1. monoclinic hafnium oxide (P2_1/c), S–Cu complex (S_{O}–Cu_{i}), defect charge +1, O site with CN = 3, host d(O–Hf) = 2.04–2.14 Å: r²SCAN (remark: such values missed their lab check) initial-state O 1s binding-energy shift from the perfect crystal (one atom 3.0 Å from the defect's centre) 0.03 eV, initial-state O 1s binding-energy shift from the perfect crystal (one atom 3.4 Å from the defect's centre) 0.10 eV, initial-state O 1s binding-energy shift from the perfect crystal (one atom 3.5 Å from the defect's centre) 0.13 eV, initial-state O 1s binding-energy shift from the perfect crystal (one atom 3.6 Å from the defect's centre) 0.29 eV, initial-state O 1s binding-energy shift from the perfect crystal (one atom 4.1 Å from the defect's centre) 0.36 eV, initial-state O 1s binding-energy shift from the perfect crystal (one atom 4.2 Å from the defect's centre) 0.34 eV
2. monoclinic ZrO2 (P21/c), Si on Zr's site next to Y on Zr's site, charge -1: r²SCAN (remark: such values missed their lab check) initial-state O 1s binding-energy shift from the perfect crystal (one atom 4.3 Å from the defect's centre) -0.26 eV